Computed values

compound & symmetry & method & calculated lowest direct bandgap [eV] \\
\hline
ordered Cd$_{0.5}$Hg$_{0.5}$Cl$_{2}$ & C2/m & DFT (PBE) & 2.556 \\
Ti$_{2}$ZrBa$_{3}$O$_{9}$ & Amm2 & revTPSS & 2.383 \\